## 5-atom Bi nanocluster on the Si(100)-(2×1) surface whose dimer atoms are each terminated by one H, lowest-energy 2D structure, lying flat
r2SCAN+rVV10 results
remark: the flat form isn't level
minimum Bi–Bi distance within the cluster: 2.85 Å
nearest-neighbour distance to surface H: 3.02 Å
Σq_Bader over the cluster atoms: 0.11 e
total Hirshfeld spin moment of the cluster: 1.0 Bohr magnetons
cluster/support interaction energy with the isolated cluster kept at its adsorbed geometry (positive for attraction): 0.62 eV

## a 6-atom Bi cluster on monolayer h-BN, lowest flat-lying form
r2SCAN+rVV10 results
remark: the flat form may be barely stable, or a saddle
minimum Bi–Bi distance within the cluster: 2.83 Å
nearest-neighbour distance to surface N: 3.74 Å
Σq_Bader over the cluster atoms: 0.12 e
total Hirshfeld spin moment of the cluster: 1.8 Bohr magnetons
cluster/support interaction energy with the isolated cluster kept at its adsorbed geometry (positive for attraction): 0.96 eV